Simulation summary

bare Ru(0001) versus amorphous Al2O3 with 7.2 F per nm², initial uptake of tricarbonyl(trimethylenemethane)ruthenium with no inhibitor, precursor at 10 Pa by transition-state theory on optB88-vdW//r2SCAN+rVV10 (no better than guessing on published processes) (remark: r2SCAN+rVV10 missed its lab check on sticking probabilities; first steps on ideal surfaces, not a film's selectivity; one patch of a glass that a learned potential made; the slab has a lower form; this approach missed its lab check on selectivity; uptake on Ru(0001) may be too high) -> log10 of the uptake rate on Ru(0001) over that on fluorinated Al2O3 (150 °C) 10.4, log10 of the uptake rate on Ru(0001) over that on fluorinated Al2O3 (250 °C) 9.3, log10 of the uptake rate on Ru(0001) over that on fluorinated Al2O3 (350 °C) 8.6